Calculations on Sc3Pd2Zn7 (R-3m, #166) with r2SCAN meta-GGA yield a states at the Fermi level per eV per atom of its element (Sc 3d) of 1.38, a states at the Fermi level per eV per atom of its element (Pd 4d) of 0.21 and a states at the Fermi level per eV per atom of its element (Zn 3d) of 0.014.

Calculations on Ba3YPd2O9 (P63/mmc) with r2SCAN meta-GGA yield a states at the Fermi level per eV per atom of its element (Ba 5d) of 0.081, a states at the Fermi level per eV per atom of its element (Y 4d) of 0.027, a states at the Fermi level per eV per atom of its element (Pd 4d) of 1.03 and a states at the Fermi level per eV per atom of its element (O 2p) of 0.51.

With r2SCAN+rVV10, we obtain for BaLa4Se6 (Cmcm, #63) a states at the Fermi level per eV per atom of its element (Ba 5d) of 0.073, a states at the Fermi level per eV per atom of its element (La 5d) of 0.67, a states at the Fermi level per eV per atom of its element (La 4f) of 0.12 and a states at the Fermi level per eV per atom of its element (Se 4p) of 0.054.

Calculations on HoNiGa4 (Cmcm, #63) with r2SCAN meta-GGA yield a states at the Fermi level per eV per atom of its element (Ho 5d) of 0.42, a states at the Fermi level per eV per atom of its element (Ni 3d) of 0.30, a states at the Fermi level per eV per atom of its element (Ga 4s) of 0.048 and a states at the Fermi level per eV per atom of its element (Ga 4p) of 0.19.

Calculations on Au3Zn2 (Fdd2, #43) with r2SCAN meta-GGA yield a states at the Fermi level per eV per atom of its element (Au 5d) of 0.054 and a states at the Fermi level per eV per atom of its element (Zn 3d) of 0.004.

Calculations on Ti2NbGe (P4/mmm, #123) with r2SCAN meta-GGA yield a states at the Fermi level per eV per atom of its element (Ti 3d) of 0.95, a states at the Fermi level per eV per atom of its element (Nb 4d) of 0.68, a states at the Fermi level per eV per atom of its element (Ge 4s) of 0.012 and a states at the Fermi level per eV per atom of its element (Ge 4p) of 0.25.

With r2SCAN+U, we obtain for YPu3O8 (R-3m, #166) a states at the Fermi level per eV per atom of its element (Y 4d) of 0.024, a states at the Fermi level per eV per atom of its element (Pu 6d) of 0.017, a states at the Fermi level per eV per atom of its element (Pu 5f) of 0.65 and a states at the Fermi level per eV per atom of its element (O 2p) of 0.16.

Calculations on TiRuRhZn (F-43m, #216) with r2SCAN meta-GGA yield a states at the Fermi level per eV per atom of its element (Ti 3d) of 0.77, a states at the Fermi level per eV per atom of its element (Ru 4d) of 0.82, a states at the Fermi level per eV per atom of its element (Rh 4d) of 0.47 and a states at the Fermi level per eV per atom of its element (Zn 3d) of 0.025.